[HSE06 on r2SCAN geometries] amorphous In-Ga-Zn oxide (In:Ga:Zn = 2:3:1), O atom (bonded to 3 Ga; 2.49 Å from the defect) at interstitial H (charge -1; as H on metal; nearest metals Ga at 1.7 Å, In at 2.2 Å, Ga at 2.8 Å, Zn at 2.9 Å and In at 3.0 Å) (remark: such values missed their lab check; a learned potential made the glass; usually not the lowest form at this charge; includes a lasting rearrangement of the glass): ¹⁷O NMR quadrupolar coupling parameter C_Q = 5.39 MHz
[rev-vdW-DF2] clean Cu(100), ordered monolayer of the alkyne C8H6 (R-C≡CH → RCC* + ½ H2, R = phenyl), 4.51 molecules/nm², 2 per cell (remark: this kind of calculation missed its lab check; such changes were mostly too negative): work function change upon coating = -1.59 eV
[r²SCAN] θ-alumina [C2/m, No. 12], Hf_{Al}-H_{i} associate, charge 0, Cs symmetry, local vibrational mode: the highest of 3: H→D isotope shift of the defect's harmonic vibrational frequency = -472.1 cm⁻¹, harmonic isotopic frequency ratio ω_H/ωD (D substituted for the H atom of the defect) = 1.385
[r²SCAN] a-Ga-Zn-O (cation ratio Ga:Zn = 1:2), O atom (bonded to 1 Ga and 2 Zn; to 2 Ga and 1 Zn without the defect; 1.80 Å from the defect) at an O vacancy with one H 3.8 Å away (charge -1; as H on metal; the missing O was bonded to 2 Ga and 1 Zn; the metals nearest to the vacant site are Zn at 1.7 Å, Ga at 1.8 Å, Zn at 2.1 Å, Zn at 2.4 Å and Zn at 2.8 Å) (remark: not checked against measurements; a learned potential made the glass; metals trap two of the electrons, and in HSE06 such forms are almost never as stable as charge +1; without the cell's charged background, about 0.2 eV higher per unit of positive charge; with the core hole its sign may differ): initial-state oxygen 1s core-electron binding energy minus its mean value in the film without defects = -0.50 eV, O 1s binding energy shift without final-state effects, relative to the same atom in the absence of the defect = -0.19 eV
[ωB97M-V/SMD//B3LYP-D4] the aqueous oxidation of the Ge-H bond of GeH(SiH3)2-H (a cluster model of SiGe) by H2O2 with F⁻, 3 further explicit waters, etchant at 1 mol/L, its parts already together, one-step oxidation (remark: this method missed its lab check; probably too high, as this functional overestimates saddles with a long O-O bond): electronic energy of the transition state relative to the separated reactants (Ge-O forms, H-O forms, Ge-H breaks, O-O breaks and H transfer) = 124.8 kJ/mol
[harmonic transition-state theory on r2SCAN+rVV10//rev-vdW-DF2] H2O2* dissociation to 2 OH* on the Mo(110) surface covered with 2.7 CH2CHCH2 per nm², slab cell with a surface area of 1.12 nm² (remark: the same calculation in rev-vdW-DF2 missed its lab check on clean surfaces' barriers; no saddle, as the path falls straight to the products; may be too fast, as any rise to the separated fragments isn't counted; a reactant or product has no intact minimum): log10 of the reverse reaction rate per site in s⁻¹ at unit coverages and 300 °C = -34.4
[r2SCAN on r2SCAN+rVV10 geometries] 2H-MoSe2 (P63/mmc) with O on 1% of the Se sites (3.2×10²⁰ cm⁻³), bulk layered crystal, periodic array of neutral dopants, at the undoped r2SCAN+rVV10 lattice, no spin-orbit coupling (remark: the same calculation in HSE06 missed its lab check): calculated doping-induced band gap change between the host-like band edges = -0.004 eV
[PBEsol on r2SCAN+rVV10 geometries] polar orthorhombic Hf0.5Zr0.5O2(001) thin film (space group Pca2_1) with silicon-terminated CoSi2(001) top and bottom electrodes shorted together, 8 cation planes thick, ordered alloy, fluorite-type CoSi2 strained to fit the film, abrupt single-domain model, polarization counted from cubic fluorite, with 1/2 F added for each outermost cation at its top interface, polarized toward the top interface (remark: not checked against measurements; the electrode is strained by up to 5.1%; includes any change in the interface's reconstruction): energy change from the stoichiometric interface (relative to F2 at 0 K, uncorrected) = -3.24 eV per F added